According to DFT-r2SCAN, an O atom (bonded to 3 In and 1 Zn; 3.06 Å from the defect) at an O vacancy (charge +2; the missing O was bonded to 2 In and 2 Ga; nearest metals In at 2.2 Å, In at 2.5 Å, Ga at 2.5 Å, Ga at 2.6 Å and In at 3.0 Å) in amorphous In-Ga-Zn-O (In:Ga:Zn = 2:1:1) (remark: not checked against measurements; a learned potential made the glass; includes a lasting rearrangement of the glass; without the cell's charged background, about 0.2 eV higher per unit of positive charge; with the core hole its sign may differ) has an initial-state O 1s core-level shift (CLS) from the mean O binding energy in the defect-free film of 0.15 eV and an initial-state O 1s core-level binding energy shift relative to the same atom in the defect-free structure of 0.10 eV.
According to DFT-r2SCAN, an O atom (bonded to 2 In and 1 Zn; 1.74 Å from the defect) at interstitial H (charge +1; as a hydroxyl; nearest metals Zn at 2.4 Å, Zn at 2.5 Å, In at 2.6 Å, Ga at 2.9 Å and In at 3.0 Å) in amorphous InGaZnO4 (cooled at 3 K/ps) (remark: not checked against measurements; a learned potential made the glass; includes a lasting rearrangement of the glass; without the cell's charged background, about 0.2 eV higher per unit of positive charge; with the core hole its sign may differ) has an initial-state O 1s core-level shift (CLS) from the mean O binding energy in the defect-free film of 0.24 eV and an initial-state O 1s core-level binding energy shift relative to the same atom in the defect-free structure of 0.68 eV.
According to DFT-r2SCAN, an O atom (bonded to 3 In and 1 Ga; 3.32 Å from the defect) at an O vacancy (charge 0; the missing O was bonded to 1 In and 2 Ga; nearest metals Ga at 1.7 Å, Ga at 1.7 Å, In at 2.5 Å, In at 2.9 Å and Ga at 3.2 Å) in In-Ga-O in the amorphous phase (In:Ga at. ratio 1:1) (remark: not checked against measurements; a learned potential made the glass; with the core hole its sign may differ) has an initial-state O 1s core-level shift (CLS) from the mean O binding energy in the defect-free film of 0.42 eV and an initial-state O 1s core-level binding energy shift relative to the same atom in the defect-free structure of 0.05 eV.
At the DFT-r2SCAN level, an O atom (bonded to 2 Ga and 1 Zn; 3.91 Å from the defect) at an O vacancy holding one H (charge -1; as H on metal; the missing O was bonded to 1 In and 2 Ga; nearest metals Ga at 1.4 Å, In at 1.9 Å, Ga at 2.1 Å, In at 3.4 Å and Ga at 3.5 Å) in amorphous In-Ga-Zn oxide (In:Ga:Zn = 1:4:1) (remark: not checked against measurements; a learned potential made the glass; metals trap two of the electrons, and in HSE06 such forms are almost never as stable as charge +1; without the cell's charged background, about 0.2 eV higher per unit of positive charge; with the core hole its sign may differ) shows an initial-state O 1s core-level shift (CLS) from the mean O binding energy in the defect-free film of -0.09 eV and an initial-state O 1s core-level binding energy shift relative to the same atom in the defect-free structure of -0.14 eV.
According to DFT-r2SCAN, an O atom (bonded to 2 Ga and 1 Zn; 2.79 Å from the defect) at an O vacancy holding one H (charge +1; as H on metal; the missing O was bonded to 3 Ga; nearest metals Ga at 1.9 Å, Ga at 2.4 Å, Ga at 2.6 Å, Ga at 3.0 Å and Zn at 3.3 Å) in amorphous Ga-Zn oxide (Ga:Zn = 2:1) (remark: not checked against measurements; a learned potential made the glass; includes a lasting rearrangement of the glass; without the cell's charged background, about 0.2 eV higher per unit of positive charge; with the core hole its sign may differ) has an initial-state O 1s core-level shift (CLS) from the mean O binding energy in the defect-free film of -0.69 eV and an initial-state O 1s core-level binding energy shift relative to the same atom in the defect-free structure of -0.21 eV.
According to DFT-r2SCAN, an O atom (bonded to 3 In and 1 Ga; 3.27 Å from the defect) at an O vacancy (charge 0; the missing O was bonded to 1 In and 2 Ga; nearest metals In at 1.7 Å, Ga at 1.8 Å, Ga at 2.5 Å, Ga at 3.3 Å and In at 3.4 Å) in In-Ga-O in the amorphous phase (In:Ga at. ratio 2:1) (remark: not checked against measurements; a learned potential made the glass; includes a lasting rearrangement of the glass; with the core hole its sign may differ) has an initial-state O 1s core-level shift (CLS) from the mean O binding energy in the defect-free film of 0.42 eV and an initial-state O 1s core-level binding energy shift relative to the same atom in the defect-free structure of -0.16 eV.
According to DFT-r2SCAN, an O atom (bonded to 3 Ga; 2.75 Å from the defect) (the higher in shift of 2 such) at an O vacancy holding one H (charge -1; as H on metal; the missing O was bonded to 3 Ga; nearest metals Ga at 1.6 Å, In at 1.8 Å, Ga at 2.1 Å, Ga at 3.1 Å and Ga at 3.4 Å) in In-Ga-O in the amorphous phase (In:Ga at. ratio 1:5) (remark: not checked against measurements; a learned potential made the glass; metals trap two of the electrons, and in HSE06 such forms are almost never as stable as charge +1; without the cell's charged background, about 0.2 eV higher per unit of positive charge; with the core hole its sign may differ) has an initial-state O 1s core-level shift (CLS) from the mean O binding energy in the defect-free film of 0.11 eV and an initial-state O 1s core-level binding energy shift relative to the same atom in the defect-free structure of 0.27 eV.
According to DFT-r2SCAN, an O atom (bonded to 1 Ga and 2 Zn; 3.21 Å from the defect) at an O vacancy holding one H (charge +1; as H on metal; the missing O was bonded to 1 In and 2 Zn; nearest metals Zn at 1.9 Å, In at 2.1 Å, Zn at 2.4 Å, Zn at 3.0 Å and Zn at 3.0 Å) in amorphous In-Ga-Zn-O (In:Ga:Zn = 1:3:6) (remark: not checked against measurements; a learned potential made the glass; without the cell's charged background, about 0.2 eV higher per unit of positive charge; with the core hole its sign may differ) has an initial-state O 1s core-level shift (CLS) from the mean O binding energy in the defect-free film of -0.09 eV and an initial-state O 1s core-level binding energy shift relative to the same atom in the defect-free structure of 0.16 eV.
At the DFT-r2SCAN level, an O atom (bonded to 3 In and 1 Zn; 3.18 Å from the defect) at an O vacancy holding one H (charge +1; as H on metal; the missing O was bonded to 3 In and 1 Zn; nearest metals Zn at 1.9 Å, In at 2.2 Å, In at 2.6 Å, In at 2.7 Å and Zn at 2.7 Å) in In-Zn-O in the amorphous phase (In:Zn at. ratio 1:1) (remark: not checked against measurements; a learned potential made the glass; without the cell's charged background, about 0.2 eV higher per unit of positive charge; with the core hole its sign may differ) shows an initial-state O 1s core-level shift (CLS) from the mean O binding energy in the defect-free film of 0.02 eV and an initial-state O 1s core-level binding energy shift relative to the same atom in the defect-free structure of 0.13 eV.
According to DFT-r2SCAN, an O atom (bonded to 2 In and 2 Zn; 3.19 Å from the defect) at an O vacancy holding one H (charge -1; as H on metal; the missing O was bonded to 3 In and 1 Zn; nearest metals In at 1.7 Å, In at 2.1 Å, In at 2.5 Å, In at 2.7 Å and Zn at 3.7 Å) in amorphous In-Ga-Zn-O (In:Ga:Zn = 3:1:2) (remark: not checked against measurements; a learned potential made the glass; it may ionize in a larger cell; metals trap two of the electrons, and in HSE06 such forms are almost never as stable as charge +1; without the cell's charged background, about 0.2 eV higher per unit of positive charge; with the core hole its sign may differ) has an initial-state O 1s core-level shift (CLS) from the mean O binding energy in the defect-free film of -0.06 eV and an initial-state O 1s core-level binding energy shift relative to the same atom in the defect-free structure of 0.12 eV.
At the DFT-r2SCAN level, an O atom (bonded to 1 In and 3 Zn; 3.93 Å from the defect) at interstitial H (charge -1; as a hydroxyl; nearest metals Ga at 2.2 Å, Zn at 2.2 Å, Ga at 2.5 Å, Zn at 2.6 Å and In at 3.1 Å) in amorphous In-Ga-Zn-O (In:Ga:Zn = 4:2:3) (remark: not checked against measurements; a learned potential made the glass; metals trap two of the electrons, and in HSE06 such forms are almost never as stable as charge +1; includes a lasting rearrangement of the glass; without the cell's charged background, about 0.2 eV higher per unit of positive charge; with the core hole its sign may differ) shows an initial-state O 1s core-level shift (CLS) from the mean O binding energy in the defect-free film of -0.34 eV and an initial-state O 1s core-level binding energy shift relative to the same atom in the defect-free structure of -0.06 eV.
At the DFT-r2SCAN level, an O atom (bonded to 3 In; 3.26 Å from the defect) at an O vacancy holding two H (charge 0; as two H on metals; the missing O was bonded to 3 In and 1 Zn; nearest metals In at 2.1 Å, In at 2.2 Å, Zn at 2.3 Å, In at 3.1 Å and In at 3.2 Å) in amorphous In-Ga-Zn-O (In:Ga:Zn = 10:1:1) (remark: not checked against measurements; a learned potential made the glass; with the core hole its sign may differ) shows an initial-state O 1s core-level shift (CLS) from the mean O binding energy in the defect-free film of -0.14 eV and an initial-state O 1s core-level binding energy shift relative to the same atom in the defect-free structure of -0.24 eV.